| Formula | Symmetry | Case | Functional | Remark | Surface energy [J/m²] |
|---|---|---|---|---|---|
| TiIn3 | I4/mmm | (100) surface, 8.3 Å film | DFT-r2SCAN | - | 1.08 |
| YFeB | P4/nmm | (100) surface, 12.3 Å film | DFT-HSE06 | doubtful: it includes the strain energy of another functional's geometry | 1.92 |
| AgCuSb | I4/mmm | (100) surface, 8.3 Å film | PET-OMAD-S (machine-learned potential) | - | 0.87 |
| MgNiIn | Pnma | (100) surface, 8.5 Å film | HSE12s+SOC | doubtful: it includes the strain energy of another functional's geometry | 1.11 |
| AlZnLa (110) | C2/m | 3.9 Å film | r²SCAN+SOC | doubtful: it includes the strain energy of another functional's geometry | 1.27 |
| SnNiSc (110) | F4̄3m | 6.5 Å film | PET-OMat-S (machine-learned potential) | - | 1.20 |
| Ag₄AuPd (100) | C2/m | 4.3 Å film | AM05 | doubtful: it includes the strain energy of another functional's geometry | 1.30 |
| TmAg2In | Fm-3m | (110) surface, 9.7 Å film | DFT-PBEsol | - | 0.95 |
| SnIr₂U₂ (100) | P4/mbm | 7.6 Å film | DFT-r2SCAN | doubtful | 1.61 |
| HgSnBi2 | R-3m | (11-20) surface, 6.6 Å film | DFT-HSE06 | doubtful: it includes the strain energy of another functional's geometry | 0.34 |
| In₂SbSe (110) | P4/mmm | 14.8 Å film | MACE-MPA-0 (machine-learned potential) | - | 0.22 |
| FeCo (110) | Pm3̄m | 7.9 Å film | DFT-PBEsol | - | 2.63 |
| GdBaO₃ (101̄0) | R3̄c | 7.1 Å film | DFT-r2SCAN | - | 0.93 |
| Ir₃Ru (111) | Pm3̄m | 11.0 Å film | PET-MAD-S 1.6 (machine-learned potential) | - | 2.53 |
| Rb2NiSb2 | Cmcm | (100) surface, 14.7 Å film | DFT-HSE06 | doubtful: it includes the strain energy of another functional's geometry | 0.20 |
| WNiO₄ (001) | P2₁/c | 7.5 Å film | CHGNet 0.3.0 (machine-learned potential) | doubtful: the cell's symmetry or starting geometry may have kept it from a lower structure | 0.79 |
| MgSc4Al5 | P4/mmm | (110) surface, 8.9 Å film | DFT-HSE06 | doubtful: it includes the strain energy of another functional's geometry | 1.16 |
| MnCo5Ga4 | P4/mmm | (110) surface, 8.0 Å film | DFT-PBEsol | - | 1.93 |
| BiRbF₆ (112̄0) | R3̄ | 7.8 Å film | DFT-PBEsol | - | 0.07 |
| Ti₂HfGeO₈ (001) | Immm | 9.8 Å film | DFT-PBEsol | - | 0.83 |
| LaPt4Zn2Al | R-3m | (10-10) surface, 6.2 Å film | DFT-HSE06 | doubtful: it includes the strain energy of another functional's geometry | 1.43 |
| Ti₂Se₃ (010) | P2₁/m | 7.0 Å film | r²SCAN+D3(BJ) | - | 0.98 |
| ReMn₃O₆ (010) | P2₁/c | 5.2 Å film | PET-OMat-S (machine-learned potential) | not the ground state | 0.62 |
| Mo₄W₃Ta₄ (100) | C2/m | 14.3 Å film | DFT-PBEsol | - | 3.43 |